[BEEF-vdW] TiNi₆In (P4/mmm): formation enthalpy = -0.28 eV per atom
[LDA] NbRuN₂ (Pmc2₁) (remark: doubtful: it includes the strain energy of another functional's geometry): formation enthalpy = -0.81 eV per atom
[PET-OMat-S (machine-learned potential)] PbZn₃S₄ (P4̄3m): formation enthalpy = -0.60 eV per atom
[r2SCAN] RuCu₂Ag (P3m1): formation enthalpy = 0.30 eV per atom
[optB88-vdW] Y₃CuAl₃Sn₂ (P6̄2m): formation enthalpy = -0.60 eV per atom
[r2SCAN] PbSi6C7 (R3m): formation enthalpy = 0.04 eV per atom
[r2SCAN+D3(BJ)] MoW₂N₆ (C222): formation enthalpy = -0.22 eV per atom
[r2SCAN] AlB₄N₅ (R3m): formation enthalpy = -1.17 eV per atom
[PET-OMat-S (machine-learned potential)] Hf₄C₂SbP (P6̄m2): formation enthalpy = -0.97 eV per atom
[HSE06] HfGaS (P4/nmm) (remark: doubtful: it includes the strain energy of another functional's geometry): formation enthalpy = -1.11 eV per atom
[MS2] Ca3AsFBr2 (P4/mmm): formation enthalpy = -2.10 eV per atom
[HSE06] LaMoGeN (P4/nmm): formation enthalpy = -0.72 eV per atom
[PBEsol+D3(BJ)] ordered Al₀.₅In₀.₅SiS₃ (Cm) (remark: doubtful: it includes the strain energy of another functional's geometry): formation enthalpy = -0.74 eV per atom
[MACE-MPA-0 (machine-learned potential)] Cu₂MgI₄ (I4̄2m): formation enthalpy = -0.66 eV per atom
[r2SCAN] ordered ThNBr₀.₇₅Cl₀.₂₅ (I4mm): formation enthalpy = -2.33 eV per atom
[rev-vdW-DF2] ordered SnS₁.₅Te₀.₅ (Pmn2₁): formation enthalpy = -0.34 eV per atom
[r2SCAN] BeCd₃STe₃ (P3m1): formation enthalpy = -0.43 eV per atom
[PBEsol] BeZnSe₂ (Pmn2₁): formation enthalpy = -0.72 eV per atom
[MACE-MPA-0 (machine-learned potential)] La₂RuC (Immm): formation enthalpy = -0.21 eV per atom
[MS-B86bl] NiWF₆ (R3̄) (remark: doubtful: it includes the strain energy of another functional's geometry): formation enthalpy = -1.86 eV per atom
[LDA] InSiS₃ (C2/m): formation enthalpy = -0.67 eV per atom
[PBEsol] W3VC2N2 (R-3m): formation enthalpy = -0.18 eV per atom
[PET-MAD-S 1.6 (machine-learned potential)] Sr₂NaLaIr (P4/mmm): formation enthalpy = -0.27 eV per atom
[r2SCAN] ordered TiZrGe₀.₅Si₀.₅ (P4mm): formation enthalpy = -0.48 eV per atom
[PET-OMAD-S (machine-learned potential)] VSi (Pnma): formation enthalpy = -0.51 eV per atom
[HSE06] Ca4SnAs (P4/mmm) (remark: doubtful: it includes the strain energy of another functional's geometry): formation enthalpy = -0.83 eV per atom
[PBEsol] ordered Cd₀.₂₅Zn₀.₇₅Se₀.₇₅Te₀.₂₅ (P3m1): formation enthalpy = -0.53 eV per atom
[PET-OMat-S (machine-learned potential)] V₂Co₃Al (P4/mmm): formation enthalpy = -0.28 eV per atom
[BEEF-vdW] Zr₆Ta₃IrRh₂ (Cmmm): formation enthalpy = -0.40 eV per atom
[LDA] Zr₆PtCu (Pm3̄): formation enthalpy = -0.31 eV per atom
[SOGGA] Au₂Ag₃ (C2/m): formation enthalpy = -0.05 eV per atom
[HSE06] Zr₂RhP (Amm2): formation enthalpy = -1.23 eV per atom